We ran DFT (PBEsol) on a neutral Rh-on-Al antisite in rhombohedral Ca2Rh3Al (R-3m) (supercell size: 24 atoms, reference: pure elements) and found that its defect formation energy is 1.41 eV.

When the (010) surface of Y7Pd2S2 (Imm2) (14.9 Å film) is calculated with HSE06 hybrid DFT, the calculated band gap is 0.00 eV.

We ran DFT (PBEsol) on tetragonal ScNi5Al4 (P4/mmm) and found that its lowest optical phonon at the zone centre (negative if imaginary) is 84.96 cm⁻¹.

We ran DFT (PBEsol) on tetragonal La2Co3RuGe4 (P-4m2) and found that its density of states within about 0.4 eV of the Fermi level is 0.681 states/eV per atom, its spin polarisation near the Fermi level is 10.80 % and its largest spin moment on one atom is 0.521 μB.

We ran r2SCAN meta-GGA on the (0 1 0) facet of monoclinic Cu2ZnSiSSe3 (Cm) (15.4 Å thick) and found that its ionization energy is 5.46 eV.

We ran DFT (PBEsol) on cubic FeCoAl2 (Fm-3m) and found that its calculated band gap is 0.00 eV.

We ran r2SCAN meta-GGA on tetragonal Hf3RuZn2 (P4/mmm) and found that its density of states within about 0.2 eV of the Fermi level is 0.289 states/eV per atom.

We ran DFT (PBEsol) on the (0 0 1) facet of B1 AmP (11.2 Å thick) and found that its surface energy is 0.92 J/m2.